Computed values

monoclinic tantalum niobium oxide (Ta$_{3}$NbO$_{10}$) in Pm, No. 6 by rSCAN (remark: doubtful: it includes the strain energy of another functional's geometry) → E$_{mix}$ (ref. Ta$_{2}$O$_{5}$ and Nb$_{2}$O$_{5}$, both Pbam) 0.315 meV atom⁻¹